DFT results

| Compound | Space group | Method | Result |
|---|---|---|---|
| As$_{2}$AuCa$_{2}$Cu | P-6m2 | r2SCAN meta-GGA | electrons per atom (filled shells, As 4p) 4.6; band centre from the Fermi level (filled shells, As 4p) -3.73 eV |
| KTP-type AgO$_{5}$PTi | - | r2SCAN meta-GGA | electrons per atom (filled shells, O 2p) 5.0; band centre from the valence band top (filled shells, O 2p) -3.43 eV |
| F$_{4}$H$_{6}$N$_{2}$Si | P2$_{1}$/c | r2SCAN+rVV10 | electrons per atom (filled shells, F 2p) 5.7; band centre from the valence band top (filled shells, F 2p) -1.92 eV |
| half-Heusler FeSbTi | - | r2SCAN meta-GGA | electrons per atom (filled shells, Sb 5p) 3.9; band centre from the Fermi level (filled shells, Sb 5p) -3.79 eV |
| FeCo2Al4 | I4/mmm | r2SCAN meta-GGA | electrons per atom (filled shells, Fe 3d) 7.1; band centre from the Fermi level (filled shells, Fe 3d) -1.85 eV; electrons per atom (filled shells, Co 3d) 8.1; band centre from the Fermi level (filled shells, Co 3d) -1.84 eV; electrons per atom (filled shells, Al 3p) 2.2; band centre from the Fermi level (filled shells, Al 3p) -3.87 eV |
| Pd3Ag4Au4 | Amm2 | r2SCAN meta-GGA | electrons per atom (filled shells, Pd 4d) 9.5; band centre from the Fermi level (filled shells, Pd 4d) -2.07 eV; electrons per atom (filled shells, Ag 4d) 9.9; band centre from the Fermi level (filled shells, Ag 4d) -4.43 eV; electrons per atom (filled shells, Au 5d) 9.8; band centre from the Fermi level (filled shells, Au 5d) -3.99 eV |
| Rh$_{2}$TaTi | P4/mmm | r2SCAN meta-GGA | electrons per atom (filled shells, Ti 3d) 2.7; band centre from the Fermi level (filled shells, Ti 3d) -3.02 eV; electrons per atom (filled shells, Ta 5d) 3.9; band centre from the Fermi level (filled shells, Ta 5d) -2.53 eV; electrons per atom (filled shells, Rh 4d) 8.2; band centre from the Fermi level (filled shells, Rh 4d) -3.47 eV |
| Cu$_{3}$Ga$_{4}$InY$_{2}$ | P-4m2 | r2SCAN meta-GGA | electrons per atom (filled shells, In 5p) 2.3; band centre from the Fermi level (filled shells, In 5p) -3.83 eV; electrons per atom (filled shells, Ga 4s) 1.1; band centre from the Fermi level (filled shells, Ga 4s) -6.75 eV; electrons per atom (filled shells, Ga 4p) 2.5; band centre from the Fermi level (filled shells, Ga 4p) -2.97 eV |
| Ca3RhCu3 | C2/m | r2SCAN meta-GGA | electrons per atom (filled shells, Rh 4d) 8.9; band centre from the Fermi level (filled shells, Rh 4d) -1.85 eV; electrons per atom (filled shells, Cu 3d) 9.8; band centre from the Fermi level (filled shells, Cu 3d) -2.93 eV |
| Sr2PdSi | R3m | r2SCAN+rVV10 | electrons per atom (filled shells, Pd 4d) 9.5; band centre from the Fermi level (filled shells, Pd 4d) -3.46 eV; electrons per atom (filled shells, Si 3p) 3.6; band centre from the Fermi level (filled shells, Si 3p) -2.19 eV |
| Ca2NiC4 | Ibam | r2SCAN meta-GGA | electrons per atom (filled shells, Ni 3d) 8.8; band centre from the valence band top (filled shells, Ni 3d) -2.06 eV; electrons per atom (filled shells, C 2p) 3.4; band centre from the valence band top (filled shells, C 2p) -4.80 eV |
| Zr6C4P | Cmcm | r2SCAN meta-GGA | electrons per atom (filled shells, Zr 4d) 2.9; electrons per atom (filled shells, C 2p) 3.3; band centre from the Fermi level (filled shells, C 2p) -3.04 eV; electrons per atom (filled shells, P 3p) 3.8; band centre from the Fermi level (filled shells, P 3p) -3.96 eV |
| half-Heusler PtSbYb | - | r2SCAN meta-GGA | electrons per atom (filled shells, Yb 5d) 2.1; electrons per atom (filled shells, Yb 4f) 13.5; band centre from the Fermi level (filled shells, Yb 4f) -1.04 eV; electrons per atom (filled shells, Pt 5d) 9.1; band centre from the Fermi level (filled shells, Pt 5d) -3.14 eV; electrons per atom (filled shells, Sb 5s) 1.4 |
| AlLaPt | Pbcm | r2SCAN meta-GGA | electrons per atom (filled shells, Al 3p) 2.1; band centre from the Fermi level (filled shells, Al 3p) -3.23 eV |
| NaInP2S6 | Fdd2 | r2SCAN+rVV10 | electrons per atom (filled shells, In 5s) 0.9; band centre from the valence band top (filled shells, In 5s) -5.79 eV; electrons per atom (filled shells, In 5p) 1.6; electrons per atom (filled shells, P 3p) 2.9; electrons per atom (filled shells, S 3p) 4.6; band centre from the valence band top (filled shells, S 3p) -2.01 eV |
| NpO$_{6}$RhSr | P-31c | r2SCAN meta-GGA | electrons per atom (filled shells, O 2p) 4.6; band centre from the valence band top (filled shells, O 2p) -3.47 eV |
| C$_{12}$H$_{12}$Cl$_{2}$CuN$_{4}$O$_{10}$ | P-1 | r2SCAN+rVV10 | electrons per atom (filled shells, N 2p) 3.8; band centre from the valence band top (filled shells, N 2p) -5.56 eV; electrons per atom (filled shells, H 1s) 0.6; band centre from the valence band top (filled shells, H 1s) -6.64 eV; electrons per atom (filled shells, Cl 3p) 1.4; band centre from the valence band top (filled shells, Cl 3p) -8.00 eV |
| GaHfV | Imma | r2SCAN meta-GGA | electrons per atom (filled shells, Ga 4p) 2.6; band centre from the Fermi level (filled shells, Ga 4p) -3.09 eV |
| AgAu$_{3}$Ba | Cmcm | r2SCAN meta-GGA | electrons per atom (filled shells, Ba 5p) 6.0; band centre from the Fermi level (filled shells, Ba 5p) -13.73 eV; electrons per atom (filled shells, Ag 4d) 9.9; band centre from the Fermi level (filled shells, Ag 4d) -4.48 eV; electrons per atom (filled shells, Au 5d) 9.8; band centre from the Fermi level (filled shells, Au 5d) -4.08 eV |
| Cl$_{6}$CsHoMg | P312 | r2SCAN+rVV10 | electrons per atom (filled shells, Cs 5p) 6.0; band centre from the valence band top (filled shells, Cs 5p) -5.51 eV; electrons per atom (filled shells, Ho 5d) 1.7; electrons per atom (filled shells, Cl 3p) 5.6; band centre from the valence band top (filled shells, Cl 3p) -0.97 eV |
| rhombohedral cesium sodium aluminum chloride (CsNaAl<sub>2</sub>Cl<sub>8</sub>) | R-3 | r2SCAN+rVV10 | electrons per atom (filled shells, Cs 5p) 6.0; band centre from the valence band top (filled shells, Cs 5p) -5.43 eV; electrons per atom (filled shells, Al 3p) 1.5; electrons per atom (filled shells, Cl 3p) 5.5; band centre from the valence band top (filled shells, Cl 3p) -1.13 eV |
| tetragonal RbKCdCl<sub>4</sub> | I4mm | r2SCAN+rVV10 | electrons per atom (filled shells, Rb 4p) 6.0; band centre from the valence band top (filled shells, Rb 4p) -8.69 eV; electrons per atom (filled shells, K 3p) 6.0; band centre from the valence band top (filled shells, K 3p) -11.68 eV; electrons per atom (filled shells, Cd 4d) 10; band centre from the valence band top (filled shells, Cd 4d) -6.53 eV |
| CCoFe$_{2}$Ga | C2/m | r2SCAN meta-GGA | electrons per atom (filled shells, Ga 4p) 2.6; band centre from the Fermi level (filled shells, Ga 4p) -3.80 eV; electrons per atom (filled shells, C 2p) 3.5; band centre from the Fermi level (filled shells, C 2p) -5.62 eV |
| Ge$_{3}$N$_{4}$ | I-43d | r2SCAN meta-GGA | electrons per atom (filled shells, Ge 4s) 0.8; band centre from the valence band top (filled shells, Ge 4s) -10.14 eV; electrons per atom (filled shells, Ge 4p) 1.2; band centre from the valence band top (filled shells, Ge 4p) -4.87 eV; electrons per atom (filled shells, N 2p) 4.4; band centre from the valence band top (filled shells, N 2p) -3.57 eV |